PBEsol ΔSCF on HSE06 geometries predicts that a Ge atom (bonded to 2 Si at 2.38 Å and 2 Ge at 2.42 to 2.44 Å; 4.4 Å from the defect's centre; 0.7 Å into the Si0.5Ge0.5 from the interface) at interstitial H (charge -1; 0.5 Å into the Si from the interface) in a stack of Si$_{0.5}$Ge$_{0.5}$ biaxially strained to match the underlying Si(001) substrate (remark: atoms' shifts narrowly missed their lab check; one small model of the interface) has a Ge 2p binding energy shift referenced to the average in the interior of defect-free Si$_{0.5}$Ge$_{0.5}$ of -0.17 eV, a Ge 2p binding energy shift due to initial-state effects, relative to the line averaged over the Si$_{0.5}$Ge$_{0.5}$ interior before the defect is introduced of -0.17 eV and a total Ge 2p BE shift minus its initial-state part (ref. mean line inside defect-free Si$_{0.5}$Ge$_{0.5}$) of 0.00 eV.